Crystal	Symmetry	Case	Theory	Remark	Result
TaNb4	P-1	-	MACE-MPA-0 (machine-learned potential)	-	maximum phonon frequency at Γ (simulation cell) 197.7 1/cm
Cd2Y6Ga3Si	I4mm	-	r2SCAN+SOC	-	average DOS within approximately ±0.4 eV of the Fermi level 0.536 states/eV per atom
Ge2Sn4Se5Te	P3m1	-1.5% biaxial strain parallel to (11-20)	HSE12	-	calculated Eg^dir 0.480 eV
Be2SnSiP4	I-4	-	PBEsol	-	C13 58.29 GPa; C33 144.1 GPa; C44 71.35 GPa; Poisson's ratio from the Hill-averaged bulk and shear moduli 0.225; longitudinal sound speed in the polycrystalline material 7.036 km/s; polycrystalline transverse sound velocity 4.189 km/s
W2Re2S7Se	P3m1	-	r2SCAN+D3(BJ)	-	minimum optical phonon frequency ω_min at the Γ point (imaginary modes negative) 17.57 1/cm
CaPd3Au2	Cmmm	-	r2SCAN	-	average DOS within approximately ±0.4 eV of the Fermi level 0.511 states/eV per atom
RbGaGeBr2Cl4	C2	-	HSE06	doubtful: it includes the strain energy of another functional's geometry	mixing enthalpy with respect to P312 RbGaGeBr6 and P312 RbGaGeCl6 -0.185 meV/atom
ScInCdSe3	Cmcm	-	r2SCAN0	doubtful: this method may have relaxed the cell to another structure than the given one	calculated Eg^dir 2.860 eV
TaAu	P4/mmm	-	HISS	without LO-TO splitting	highest-frequency Γ mode without LO–TO splitting 148 1/cm
AgSc2In	Pmmm	-	HSE12s	-	K0 79 GPa
Ti3NbGa2N2	P3m1	-	HSE06	-	average DOS within approximately ±0.2 eV of the Fermi level 0.351 states/eV per atom
Mg3Zn2CdCl6	C2/m	-	rVV10	-	me* 0.24 mₑ